compound; space group; system; method; remark; nuclear quadrupole coupling constant of ¹⁷O [MHz]
monoclinic HfO2; P21/c; Pb on Hf's site, charge +1, spin 1/2, about C1 symmetry, nucleus: O with 3 Hf at 2.05 to 2.13 Å, 2.66 Å from the atom with the most spin; DD-PBE0 on HSE06 geometries; the sign means little, as η is near 1; 0.56